Q: What does DD-PBE0 on HSE06 geometries give for a Mn–vacancy defect pair (Mn_Ga–Vac_Ga) in wurtzite GaN (charge -2, spin 3/2, about Cs symmetry, nucleus: Ga with 4 N at 1.94 to 1.96 Å, 3.21 Å from the atom with the most spin, mean of 2 alike) (remark: may be spin-contaminated; the isotropic part lacks core polarization)?
A: The isotropic ⁶⁹Ga hyperfine coupling a is 7.25 MHz and the axial ⁶⁹Ga hyperfine coupling b (A∥ = a + 2b) is 0.60 MHz.